First-principles data

Compound; Space group; System; Theory; Remark; Result
GaIn₃O₆; R3, #146; +0.75% biaxial strain in the (0001) plane; RPBE; -; calculated band gap 1.45 eV
Ga₄S₂SeTe; -; two-dimensional crystal, +2% biaxial strain in its plane; r²SCAN; doubtful; electron affinity 4.30 eV
SSeW; P3̄m1, #164; -; PBE+D3(BJ); -; hole mass (harmonic mean over directions) 0.754 m_e
K₂NbO₆Ta; Fm3̄m, #225; -; GGA-PBE; -; calculated smallest direct gap 1.840 eV